DFT results

Within DFT-r2SCAN, Zr9O2N4 [P-3c1] is found to have a closest Zr–N contact distance of 2.24 angstrom and a closest Zr–O contact distance of 2.30 angstrom.
Within r2SCAN+U, Cr2V2OF6 [Fd-3m, #227] is found to have a Bader volume averaged over Cr sites of 11.1 Å3, a Bader volume averaged over V sites of 10.3 Å3, a Bader volume averaged over O sites of 15.6 Å3 and a Bader volume averaged over F sites of 12.0 Å3.
Y2B4C [Immm] was studied in DFT-r2SCAN, where its formation enthalpy equals -0.6 eV atom⁻¹.
HgTlAt [P4/nmm] was studied in r2SCAN+rVV10, where its effective hole mass parallel to the ab plane equals 0.32 m₀.
Within DFT-HSE06, CrF3 [C2/m, #12] is found to have a theoretical minimum direct band gap of 5.32 eV.
Within DFT-r2SCAN, Ca2Rh4GeP3 [P-4m2, #115] is found to have an unscreened Drude plasma frequency ħω_p of 3.79 eV, a lowest unscreened intraband plasma energy over electric-field directions of 2.28 eV, a lowest plasmon energy ħω_pl of 18.56 eV, a LSPR quality factor −ε′/ε″ (λ = 633 nm) of 0.44, a percentage of solar radiation absorbed by an opaque slab of 41 % and a fraction of daylight transmitted by a 10-nm-thick film of 37 %.
NpRh3Zn2 [P-3m1] was studied in DFT-r2SCAN, where its real part ε1 of the complex permittivity for 633 nm light equals 6.5 and its imaginary permittivity ε″ at 633 nm equals 26.
Within DFT-r2SCAN, YCmV2O8 [I-4m2] is found to have an energy above the convex hull of 5 meV atom⁻¹, a cohesive energy Ec of 6.56 eV atom⁻¹, a density ρ of 5.68 g/cm³, a net magnetisation of 7 μB per formula unit and an E_form (SOC) of -3.222 eV atom⁻¹.